Calculated properties

When a top Hf atom (originally bonded to 5 F and 1 O) carrying 2 PMe3 on amorphous HfO2 (6.7 F nm⁻²) (1.19 nm² cell) is calculated with r²SCAN+rVV10 (remark: a state may be metastable; crowded by its periodic images; one patch of a glass that a learned potential made; the surface is metastable, as it has a lower form), the atomic charge of Hf from Bader analysis is 2.68 e, the net Bader charge of all ligands is 0.35 e, the outward atomic displacement of Hf is 0.89 Å, the shortest bond length between the Hf atom and the surface is 2.00 Å and the number of surface atoms still bonded to the Hf atom is 4.